According to a fit to the RPA's screening (on r2SCAN's bands), alpha-Ga2O3 (R-3c) has a reciprocal screening length of 1.51 Å⁻¹.

Experiment gives Ni3P (I-4) a formation enthalpy of -200.2 kJ/mol (298 K, relative to white phosphorus). According to DFT (r2SCAN), tetragonal trinickel phosphide has a formation energy of -0.44 eV atom⁻¹.

According to DFT (r2SCAN), a neutral Nb vacancy in Nb7Ru6B8 (Pm) (Nb-rich) has an E_form of 3.06 eV.

At the DFT (r2SCAN) level, a (311)-oriented surface of orthorhombic Ca8Ga12O25(O2) (Cmm2) shows a surface energy σ of 1.13 J/m².

According to DFT (r2SCAN), tetragonal Ti4Au2Al3 (I4/mmm) has a modulus of rigidity of 60 GPa and a Young's modulus of 155 GPa.

At the r2SCAN+rVV10 level, tetragonal Ag3Ga4Se8 (P-4) shows an average volume per atom of 24.8 Å³/atom.

At the DFT (r2SCAN) level, the (01-12) surface of Ni3Zr8IrN8Se8 (R-3m) shows an E_vac − E_VBM of 5.33 eV.

According to RPA, on RPBE's structures, the half-Heusler ZrNiBi(111) surface (sites: 2) has a CO adsorption energy E_ads calculated within the random-phase approximation (RPA) of -2.17 eV.

According to DFT (r2SCAN), Co3Ga3Ge (R-3m) has an average volume per atom of 12.9 Å³/atom.

According to DFT (r2SCAN), the orthorhombic TiCuAg2(201) surface (Pmmn) has a work function Φ of 4.38 eV.

According to the study of doping limits (r2SCAN+rVV10, against HSE06's band edges), hexagonal Ca3Te2Se (P6_3/mmc) has an E_pin(p-type) − E_VBM of -0.62 eV, an upper limit of the Fermi level under n-type doping, measured down from the CBM of -0.83 eV and a larger of the n-type and p-type doping limits of -0.62 eV.

According to DFT (r2SCAN), Tb5SiSe4 (I4/m) has an elongation of the Wulff shape of 1, a flatness of the Wulff polyhedron of 1.01, a percentage area of the main crystallographic form in the equilibrium habit of 52 %, a ⟨γ⟩_Wulff of 0.69 J/m², an energy of formation of a 5 nm nanocrystal of -1.754 eV atom⁻¹ and a sphericity Ψ of the equilibrium particle shape of 0.83.

According to hybrid DFT (HSE06), orthorhombic ZnBeSe2 (Pmc2_1) has a computed band gap of 3.47 eV.

At the DFT (r2SCAN) level, monoclinic Sc2Cr2C3 (C2/m) (remark: the magnetic order is undecided) shows a net spin moment of 0.00 μB per atom.

At the DFT (r2SCAN) level, a (110)-oriented surface of vysotskite (palladium sulfide) (P4_2/m) shows a surface energy σ of 0.99 J/m².

At the DFT (r2SCAN) level, tetragonal Hf7Zr8WO32 (I-42m) shows an average volume per atom of 11.1 Å³/atom.

According to DFT (r2SCAN), 2H delafossite copper aluminum oxide (temperature: 300, carriers: electrons, doping: 19) has an n-type power factor anisotropy at 300 K (AMSET, best-axis peak over worst-axis value at the same doping) of 2.9, a zT_max (n-type, 300 K, assumed κ_lat) of 0.15, an electron deformation potential of 7.0 eV, a high-frequency dielectric constant used as input to AMSET of 5.3, a static dielectric constant used in AMSET of 9.0 and an effective phonon energy for polar optical scattering of 81 meV.

According to DFT (r2SCAN), the tetragonal NiZn3(213) surface (I4/mmm) (NM calculation) has a work function Φ of 4.44 eV.

At the DFT (r2SCAN) level, orthorhombic BaLaYSiO3N2 (Fmmm) shows an average volume per atom of 14.3 Å³/atom.

According to DFT (r2SCAN), rhombohedral Y2Al2C3 (R-3m) has a modulus of rigidity of 115 GPa and a Young's modulus of 273 GPa.

According to r2SCAN+U+rVV10, triclinic Mo9O23F8 (P1) has a calculated density of 4.04 g/cm^3 and an energy above the lowest-energy combination of other phases of 53 meV per atom.

According to r2SCAN+rVV10, tetragonal Na5WSbSe8 (I-4m2) has a formation energy of -0.82 eV atom⁻¹.

At the DFT (r2SCAN) level, Cs2CuAlCl2F4 (P21/m) shows a hole self-trapping energy of 1.50 eV and a hole polaron level depth (ε_pol − E_VBM) of 3.55 eV.

At the r2SCAN+rVV10 level, trigonal LiSn2Te3 (P-3m1) shows a modulus of rigidity of 18 GPa and a Young's modulus of 47 GPa.